Computed values

## CoNi3Ge2Si2 (Pm)
PBEsol results
lowest optical phonon at the zone centre (negative if imaginary): 125.3 cm⁻¹

## ZnHfTa2O8 (P2)
MACE-MPA-0 (machine-learned potential) results
lowest optical phonon at the zone centre (negative if imaginary): 86.35 cm⁻¹

## ZrS3 (P21/m), +2% biaxial strain in the (001) plane, other dimensions held
GFN1-xTB (tight binding) results
remark: doubtful: it relaxed to a cell whose proportions differ from the given one's by over 8%
lowest optical phonon at the zone centre (negative if imaginary): 75.20 cm⁻¹

## Ba₂HfZrTe₆ (P-3m1, No. 164)
PET-MAD-S 1.6 (machine-learned potential) results
lowest optical phonon at the zone centre (negative if imaginary): -46.79 cm⁻¹

## ordered Ge₀.₇₅Si₀.₂₅ (R3m, No. 160)
PET-OMAD-S (machine-learned potential) results
lowest optical phonon at the zone centre (negative if imaginary): 64.09 cm⁻¹

## WNi₂Al (Fm-3m, No. 225), with the lattice vectors of TiNi₂Al
PET-OMat-S (machine-learned potential) results
lowest optical phonon at the zone centre (negative if imaginary): 143.5 cm⁻¹

## NbSiC₂ (R3m, No. 160)
PET-MAD-S 1.6 (machine-learned potential) results
lowest optical phonon at the zone centre (negative if imaginary): 175.9 cm⁻¹

## ordered Si₀.₁₂₅Ge₀.₈₇₅ (Amm2, No. 38)
PET-MAD-S 1.6 (machine-learned potential) results
lowest optical phonon at the zone centre (negative if imaginary): 60.92 cm⁻¹

## RuPt2NiGe4 (Pm)
PET-OMat-S (machine-learned potential) results
lowest optical phonon at the zone centre (negative if imaginary): 67.97 cm⁻¹

## SiGe (Pmma), -1.2% biaxial strain in the (100) plane
GFN1-xTB (tight binding) results
lowest optical phonon at the zone centre (negative if imaginary): 78.08 cm⁻¹

## 4H-ZnS (P6₃mc, No. 186), (0001)-plane biaxial strain: -1.6%
PBE results
lowest optical phonon at the zone centre (negative if imaginary): 55.36 cm⁻¹
mean electronic relative permittivity: 5.959
long-wavelength refractive index (mean over directions): 2.441
birefringence (extraordinary less ordinary index): 0.040
observed: unstrained ZnS (phase not stated): electronic permittivity 5.1 (from n squared); unstrained ZnS (sphalerite, F-43m): refractive index 2.37 (at 589 nm, mineral); unstrained ZnS (wurtzite, P63mc): size of the birefringence 0.02

## ordered YCl₁.₅Br₁.₅ (Pm, No. 6)
PET-MAD-S 1.6 (machine-learned potential) results
lowest optical phonon at the zone centre (negative if imaginary): 50.04 cm⁻¹

## MnCl₂, two-dimensional crystal
r²SCAN results
lowest optical phonon at the zone centre (negative if imaginary): 137.4 cm⁻¹

## Ag2SnBr6 (Fm-3m)
LDA results
lowest optical phonon at the zone centre (negative if imaginary): -110.1 cm⁻¹

## Mg₃CuO₄ (Cm, No. 8)
MACE-MPA-0 (machine-learned potential) results
lowest optical phonon at the zone centre (negative if imaginary): 82.22 cm⁻¹

## Li6ZnCl8 (Fm-3m)
MACE-MPA-0 (machine-learned potential) results
lowest optical phonon at the zone centre (negative if imaginary): 91.35 cm⁻¹

## NiPdGe (P-62m, No. 189)
SevenNet-l3i5 (machine-learned potential) results
lowest optical phonon at the zone centre (negative if imaginary): 73.88 cm⁻¹

## NiSi₂ (Fm-3m, No. 225)
LAK results
lowest optical phonon at the zone centre (negative if imaginary): 321.6 cm⁻¹

## AlB₂N₂P (Cm, No. 8)
PBE+D3(BJ) results
lowest optical phonon at the zone centre (negative if imaginary): 176.9 cm⁻¹
mean electronic relative permittivity: 5.905
long-wavelength refractive index (mean over directions): 2.430

## MgAuAl (F-43m, No. 216)
PBE results
lowest optical phonon at the zone centre (negative if imaginary): 185.3 cm⁻¹

## LuGaAl₂O₆ (R3, No. 146)
PBE results
lowest optical phonon at the zone centre (negative if imaginary): 142.7 cm⁻¹
mean electronic relative permittivity: 3.857
long-wavelength refractive index (mean over directions): 1.964
birefringence (extraordinary less ordinary index): -0.005

## LiInSe₂ (P-4m2, No. 115)
optB88-vdW results
lowest optical phonon at the zone centre (negative if imaginary): 66.01 cm⁻¹

## Al₅PAs₃Sb (Cm, No. 8)
PET-MAD-S 1.6 (machine-learned potential) results
lowest optical phonon at the zone centre (negative if imaginary): 69.55 cm⁻¹

## ordered Sn₀.₅Ge₀.₅O₂ (P2₁/c, No. 14), (001)-plane biaxial strain: -0.8%
PBEsol results
lowest optical phonon at the zone centre (negative if imaginary): 42.91 cm⁻¹